Relaxed structures from a DFT study of the ligand transfer F* + SiHCl(CH3)2 → Cl* + SiHF(CH3)2, which hands Cl to a top Zr atom (originally bonded to 6 F) on β-ZrF4(100)

They can include metastable forms and reference structures, such as a clean host or a free molecule. Learned potentials proposed many of the starting structures, and made any amorphous part.

A slab (C2ClF128H7SiZr32), relaxed in r2SCAN+rVV10 with the first 54 atoms held:
171
Lattice="12.5928 0 0 3.1541 12.1914 0 0 0 30" pbc="T T F"
F 8.293 0.229 6.013
F 3.203 1.425 6
F 3.574 6.325 6.014
F 11.076 7.521 6
F 10.513 4.226 6.604
F 6.764 6.041 6.618
F 5.794 10.322 6.604
F 14.638 12.137 6.617
F 1.495 4.386 6.896
F 9.369 10.482 6.896
F 5.878 0.895 7.079
F 13.751 6.991 7.079
F 4.005 3.724 7.285
F 11.879 9.819 7.285
Zr 4.113 1.719 7.613
Zr 2.83 5.574 7.57
Zr 11.987 7.815 7.613
Zr 10.704 11.67 7.57
F 10.845 2.102 8.087
F 6.126 8.197 8.088
F 8.74 5.354 8.188
F 4.021 11.45 8.188
F 11.486 5.972 8.32
F 6.767 12.068 8.32
F 4.787 5.819 8.4
F 12.66 11.915 8.4
Zr 11.532 0.152 8.48
Zr 10.416 4.125 8.471
Zr 6.812 6.248 8.48
Zr 5.697 10.221 8.471
F 7.436 0.999 9.049
F 2.662 2.151 9
F 2.717 7.094 9.049
F 10.536 8.247 9.001
F 0.376 1.393 9.327
F 5.309 2.244 9.284
F 8.855 3.015 9.265
F 12.305 3.808 9.312
F 6.688 4.335 9.289
F 8.249 7.488 9.327
F 13.182 8.34 9.285
F 4.135 9.111 9.265
F 7.586 9.904 9.312
F 14.561 10.431 9.289
F 2.225 4.56 9.396
F 10.1 10.656 9.396
F 10.72 0.757 10.428
Zr 7.088 2.545 10.386
Zr 1.327 2.974 10.4
F 10.132 5.055 10.414
F 6.001 6.853 10.428
Zr 2.369 8.641 10.386
Zr 9.201 9.069 10.4
F 5.413 11.15 10.414
F 1.832 1.195 11.449
F 14.083 7.046 11.437
F 9.703 7.286 11.448
F 6.212 0.96 11.453
F 8.642 1.645 11.489
F 3.092 3.346 11.501
F 8.028 4.055 11.459
F 13.4 4.64 11.546
F 3.92 7.739 11.485
F 10.966 9.428 11.489
F 3.31 10.154 11.46
F 8.662 10.742 11.534
F 12.281 2.462 11.566
F 5.621 3.476 11.555
F 7.56 8.556 11.561
F 13.501 9.57 11.557
Zr 9.381 5.388 12.344
Zr 4.661 11.489 12.346
F 12.211 0.101 12.368
Zr 10.609 1.463 12.368
F 10.289 3.484 12.393
F 7.493 6.193 12.367
Zr 5.886 7.562 12.367
F 5.571 9.587 12.386
F 12.964 11.78 12.739
F 5.095 5.683 12.756
F 11.391 5.68 12.772
F 6.664 11.783 12.777
F 12.475 7.883 13.144
F 10.56 11.265 13.098
F 4.613 1.787 13.168
Zr 4.304 3.815 13.177
F 2.694 5.184 13.154
Zr 13.405 5.994 13.156
Zr 12.173 9.913 13.168
Zr 8.678 12.075 13.159
F 1.497 0.665 13.971
F 6.908 1.219 14.005
F 9.289 1.773 13.975
F 2.662 2.848 14.049
F 13.076 4.053 14.044
F 8.613 4.327 14.021
F 9.387 6.747 13.96
F 2.18 7.378 13.957
F 4.573 7.89 13.967
F 8.373 10.138 14.032
F 3.895 10.436 14.019
F 11.8 1.862 14.096
F 6.236 3.63 14.063
F 7.089 7.967 14.071
F 10.543 8.931 14.054
F 14.08 9.76 14.083
F 4.844 0.174 15.1
Zr 0.972 2.328 15.147
Zr 7.819 2.707 15.121
F 4.196 4.6 15.117
F 12.752 6.297 15.099
Zr 8.853 8.396 15.132
Zr 3.098 8.833 15.128
F 12.007 10.729 15.088
F 9.622 3.183 16.07
F 4.881 9.246 16.102
F 2.622 1.49 16.225
F 6.045 2.2 16.201
F 1.9 3.924 16.246
F 8.07 6.753 16.189
F 3.505 7.029 16.176
F 10.476 7.538 16.233
F 13.939 8.312 16.227
F 0.266 0.672 16.27
F 8.258 0.963 16.259
F 9.75 9.984 16.257
F 12.199 3.041 16.508
F 7.411 4.202 16.534
F 7.445 9.137 16.46
F 2.681 10.351 16.503
Zr 4.488 1.104 17.043
Zr 3.364 5.145 17.047
Zr 12.375 7.213 17.044
Zr 11.221 11.219 17.05
F 11.492 5.339 17.123
F 5.425 5.713 17.185
F 6.715 11.455 17.162
F 13.281 11.624 17.171
F 11.948 9.271 17.347
F 4.107 3.205 17.376
F 14.102 6.067 17.446
F 9.359 12.152 17.417
Zr 10.629 3.569 17.909
Zr 7.335 5.734 17.908
Zr 5.993 9.559 17.935
Zr 15.19 11.877 17.92
F 11.096 1.501 18.158
F 9.295 5.332 18.204
F 4.459 10.998 18.177
F 7.068 7.646 18.454
F 8.984 2.89 18.634
F 4.603 8.414 18.582
F 4.28 1.115 18.922
F 3.507 5.259 18.918
F 12.16 7.188 18.911
F 11.306 11.302 18.922
F 0.776 1.073 19.085
F 11.695 3.844 19.456
F 6.829 4.945 19.535
F 6.857 10.116 19.524
Cl 14.513 10.854 19.916
H 3.019 2.893 20.14
H 1.499 3.824 20.131
C 2.056 3.034 20.634
Si 1.108 1.464 20.707
H 6.136 12.082 20.864
H 12.344 1.609 21.27
H 4.614 11.29 21.31
C 2.031 0.025 21.381
H 2.259 3.377 21.653
H 2.246 0.203 22.439

A slab (C2ClF128H7SiZr32), relaxed in r2SCAN+rVV10 with the first 54 atoms held:
171
Lattice="12.5928 0 0 3.1541 12.1914 0 0 0 30" pbc="T T F"
F 8.293 0.229 6.013
F 3.203 1.425 6
F 3.574 6.325 6.014
F 11.076 7.521 6
F 10.513 4.226 6.604
F 6.764 6.041 6.618
F 5.794 10.322 6.604
F 14.638 12.137 6.617
F 1.495 4.386 6.896
F 9.369 10.482 6.896
F 5.878 0.895 7.079
F 13.751 6.991 7.079
F 4.005 3.724 7.285
F 11.879 9.819 7.285
Zr 4.113 1.719 7.613
Zr 2.83 5.574 7.57
Zr 11.987 7.815 7.613
Zr 10.704 11.67 7.57
F 10.845 2.102 8.087
F 6.126 8.197 8.088
F 8.74 5.354 8.188
F 4.021 11.45 8.188
F 11.486 5.972 8.32
F 6.767 12.068 8.32
F 4.787 5.819 8.4
F 12.66 11.915 8.4
Zr 11.532 0.152 8.48
Zr 10.416 4.125 8.471
Zr 6.812 6.248 8.48
Zr 5.697 10.221 8.471
F 7.436 0.999 9.049
F 2.662 2.151 9
F 2.717 7.094 9.049
F 10.536 8.247 9.001
F 0.376 1.393 9.327
F 5.309 2.244 9.284
F 8.855 3.015 9.265
F 12.305 3.808 9.312
F 6.688 4.335 9.289
F 8.249 7.488 9.327
F 13.182 8.34 9.285
F 4.135 9.111 9.265
F 7.586 9.904 9.312
F 14.561 10.431 9.289
F 2.225 4.56 9.396
F 10.1 10.656 9.396
F 10.72 0.757 10.428
Zr 7.088 2.545 10.386
Zr 1.327 2.974 10.4
F 10.132 5.055 10.414
F 6.001 6.853 10.428
Zr 2.369 8.641 10.386
Zr 9.201 9.069 10.4
F 5.413 11.15 10.414
F 14.085 7.045 11.437
F 9.703 7.285 11.448
F 6.208 0.959 11.45
F 1.833 1.196 11.45
F 8.641 1.645 11.49
F 3.093 3.348 11.498
F 8.028 4.054 11.461
F 13.4 4.639 11.549
F 3.921 7.74 11.485
F 10.965 9.428 11.489
F 3.31 10.154 11.458
F 8.661 10.742 11.533
F 12.281 2.462 11.567
F 5.621 3.475 11.556
F 7.562 8.555 11.562
F 13.5 9.571 11.556
Zr 9.381 5.389 12.344
Zr 4.661 11.489 12.346
F 12.211 0.101 12.367
Zr 10.608 1.463 12.368
F 10.289 3.484 12.392
F 7.493 6.192 12.368
Zr 5.886 7.562 12.367
F 5.573 9.587 12.385
F 12.963 11.781 12.741
F 5.093 5.683 12.755
F 11.39 5.679 12.774
F 6.665 11.784 12.778
F 12.473 7.882 13.137
F 10.559 11.265 13.098
F 4.613 1.788 13.173
Zr 4.302 3.815 13.176
F 2.693 5.184 13.155
Zr 13.404 5.995 13.157
Zr 12.172 9.913 13.168
Zr 8.679 12.075 13.157
F 1.495 0.661 13.974
F 6.912 1.225 13.994
F 9.292 1.777 13.978
F 2.655 2.848 14.04
F 13.073 4.058 14.05
F 8.617 4.33 14.025
F 9.386 6.749 13.961
F 2.178 7.379 13.958
F 4.573 7.889 13.966
F 8.374 10.134 14.029
F 3.893 10.433 14.013
F 11.802 1.861 14.097
F 6.238 3.637 14.061
F 7.087 7.965 14.073
F 10.546 8.93 14.058
F 14.076 9.757 14.083
F 4.856 0.168 15.098
Zr 0.973 2.326 15.146
Zr 7.816 2.71 15.118
F 4.194 4.593 15.118
F 12.747 6.306 15.099
Zr 8.852 8.398 15.134
Zr 3.1 8.832 15.128
F 12.005 10.73 15.087
F 9.617 3.182 16.079
F 4.881 9.247 16.099
F 2.63 1.49 16.217
F 6.041 2.203 16.193
F 1.899 3.919 16.248
F 8.069 6.752 16.191
F 3.507 7.024 16.172
F 10.474 7.541 16.239
F 13.944 8.317 16.234
F 0.273 0.681 16.285
F 8.253 0.967 16.254
F 9.749 9.987 16.257
F 12.195 3.043 16.506
F 7.408 4.2 16.54
F 7.446 9.134 16.466
F 2.682 10.365 16.483
Zr 4.491 1.103 17.041
Zr 3.362 5.143 17.048
Zr 12.377 7.218 17.047
Zr 11.222 11.222 17.046
F 11.494 5.343 17.129
F 5.421 5.711 17.192
F 6.726 11.452 17.155
F 13.28 11.636 17.152
F 11.948 9.274 17.349
F 4.107 3.205 17.379
F 14.101 6.066 17.439
F 9.365 12.155 17.419
Zr 10.632 3.57 17.907
Zr 7.332 5.738 17.91
Zr 5.99 9.567 17.939
Zr 15.183 11.868 17.92
F 11.094 1.496 18.163
F 9.294 5.328 18.202
F 4.465 11.021 18.153
F 7.061 7.649 18.46
F 4.591 8.423 18.57
F 9.002 2.89 18.66
F 4.287 1.109 18.917
F 3.495 5.253 18.92
F 12.169 7.188 18.915
F 11.321 11.318 18.918
F 0.703 1.027 19.189
F 11.708 3.84 19.455
F 6.832 4.946 19.538
F 6.819 10.133 19.54
Cl 14.501 10.697 19.834
H 3.032 2.842 20.001
H 1.516 3.742 20.262
C 2.154 2.939 20.638
Si 1.216 1.368 20.773
H 2.044 0.185 21.082
H 11.606 2.241 21.394
H 2.505 3.239 21.629
C 12.278 1.48 21.791
H 11.747 0.531 21.855
H 12.554 1.78 22.806

A slab (ClF127Zr32), relaxed in r2SCAN+rVV10 with the first 54 atoms held:
160
Lattice="12.5928 0 0 3.1541 12.1914 0 0 0 30" pbc="T T F"
F 8.293 0.229 6.014
F 3.203 1.425 6
F 3.574 6.325 6.014
F 11.076 7.521 6
F 10.513 4.226 6.604
F 6.764 6.041 6.618
F 5.794 10.322 6.604
F 14.638 12.137 6.618
F 1.495 4.386 6.896
F 9.369 10.482 6.896
F 5.878 0.895 7.079
F 13.751 6.991 7.079
F 4.005 3.724 7.285
F 11.879 9.819 7.285
Zr 4.113 1.719 7.613
Zr 2.83 5.574 7.57
Zr 11.987 7.815 7.613
Zr 10.704 11.67 7.57
F 10.845 2.102 8.087
F 6.126 8.197 8.088
F 8.74 5.354 8.188
F 4.021 11.45 8.188
F 11.486 5.972 8.32
F 6.767 12.068 8.32
F 4.787 5.819 8.4
F 12.66 11.915 8.4
Zr 11.532 0.152 8.48
Zr 10.416 4.125 8.471
Zr 6.812 6.248 8.48
Zr 5.697 10.221 8.471
F 7.436 0.999 9.049
F 2.662 2.151 9
F 2.717 7.094 9.049
F 10.536 8.247 9.001
F 0.376 1.393 9.327
F 5.309 2.244 9.284
F 8.855 3.015 9.265
F 12.305 3.808 9.312
F 6.688 4.335 9.289
F 8.249 7.488 9.327
F 13.182 8.34 9.285
F 4.135 9.111 9.265
F 7.586 9.904 9.312
F 14.561 10.431 9.289
F 2.225 4.56 9.396
F 10.1 10.656 9.396
F 10.72 0.757 10.428
Zr 7.088 2.545 10.386
Zr 1.327 2.974 10.4
F 10.132 5.055 10.414
F 6.001 6.853 10.428
Zr 2.369 8.641 10.386
Zr 9.201 9.069 10.4
F 5.413 11.15 10.414
F 6.208 0.953 11.437
F 1.831 1.193 11.448
F 14.081 7.05 11.439
F 9.704 7.288 11.448
F 8.64 1.645 11.491
F 3.088 3.341 11.502
F 8.029 4.056 11.461
F 13.391 4.644 11.539
F 3.921 7.741 11.491
F 10.965 9.433 11.497
F 3.311 10.151 11.46
F 8.67 10.739 11.537
F 12.281 2.461 11.564
F 5.623 3.476 11.556
F 7.56 8.556 11.564
F 13.498 9.572 11.557
Zr 9.381 5.39 12.343
Zr 4.662 11.486 12.344
F 12.213 0.098 12.363
Zr 10.607 1.465 12.367
F 10.29 3.488 12.389
F 7.492 6.193 12.366
Zr 5.888 7.56 12.367
F 5.571 9.584 12.391
F 5.088 5.686 12.747
F 12.964 11.783 12.748
F 11.388 5.683 12.774
F 6.668 11.78 12.771
F 2.687 5.173 13.137
F 10.563 11.271 13.124
F 4.607 1.789 13.152
Zr 4.302 3.817 13.178
Zr 13.402 5.988 13.156
F 12.48 7.884 13.158
Zr 12.176 9.914 13.175
Zr 8.683 12.084 13.153
F 1.507 0.658 13.966
F 6.911 1.26 13.959
F 9.302 1.792 13.983
F 13.084 4.035 14.029
F 8.617 4.339 14.023
F 9.382 6.757 13.963
F 2.193 7.36 13.955
F 4.584 7.885 13.983
F 8.366 10.138 14.031
F 3.894 10.432 14.021
F 11.804 1.855 14.083
F 2.674 2.84 14.068
F 6.224 3.655 14.069
F 7.088 7.954 14.082
F 10.545 8.941 14.059
F 14.092 9.752 14.074
F 4.864 0.185 15.089
Zr 0.972 2.309 15.137
Zr 7.818 2.724 15.121
F 4.17 4.627 15.108
F 12.747 6.271 15.095
Zr 8.849 8.407 15.135
Zr 3.099 8.818 15.121
F 12.036 10.729 15.103
F 9.58 3.195 16.125
F 4.861 9.287 16.121
F 0.222 0.657 16.237
F 8.221 0.955 16.21
F 2.596 1.472 16.241
F 6.046 2.201 16.19
F 8.115 6.761 16.238
F 3.503 7.043 16.207
F 10.485 7.571 16.229
F 13.924 8.292 16.192
F 1.87 3.906 16.255
F 9.746 9.999 16.256
F 12.156 3.038 16.469
F 7.356 4.222 16.521
F 7.437 9.131 16.466
F 15.228 10.316 16.52
Zr 4.488 1.118 17.039
Zr 12.366 7.215 17.045
Zr 11.212 11.236 17.046
Zr 3.336 5.137 17.05
F 11.444 5.36 17.135
F 6.73 11.453 17.117
F 5.393 5.709 17.205
F 13.27 11.816 17.184
F 4.104 3.206 17.334
F 11.983 9.307 17.331
F 14.079 6.062 17.437
F 9.359 12.158 17.425
Zr 7.303 5.736 17.909
Zr 5.995 9.625 17.945
Zr 15.172 11.823 17.911
Zr 10.714 3.521 17.951
F 9.215 5.119 18.236
F 4.502 11.233 18.204
F 11.673 1.547 18.431
F 6.95 7.651 18.436
F 9.233 2.522 18.626
F 4.512 8.631 18.624
F 4.279 1.118 18.902
F 3.458 5.206 18.918
F 12.156 7.228 18.908
F 11.327 11.307 18.914
F 11.629 4.034 19.514
F 6.793 4.957 19.537
F 6.907 10.148 19.506
Cl 14.531 10.822 19.906
